r2SCAN meta-GGA gives LiAg$_7$ (Fm-3m) a D(E) averaged from about 0.2 eV below to about 0.2 eV above E$_F$ of 0.257 states/eV per atom.
DFT (PBE) predicts that infinite-layer CaFeO$_2$ (P4/mmm) has a D(E) averaged from about 0.2 eV below to about 0.2 eV above E$_F$ of 0.444 states/eV per atom, an average Fermi velocity of 3.721 10⁵ m/s, a spin polarization near E$_F$ of -59.02 % and a maximum atom-resolved spin moment of 2.719 Bohr magnetons.